DFT results

B2AsN [R3m] by DFT (PBEsol) => calculated band gap 0.00 eV
ordered In0.25Ga0.75P0.25As0.75 [Pm], -1.5% [010] uniaxial strain by PBE0@PBE => calculated band gap 1.59 eV
cubic barium metatitanate by AM05 => calculated band gap 1.72 eV; vs measured: band gap = 3.41 eV (thermal gap from high-temperature equilibrium conductivity (above 600 C), conductivity minimum vs PO2)
sinoite (disilicon dinitride oxide), under 10 GPa pressure by hybrid DFT (HSE06) => calculated band gap 7.14 eV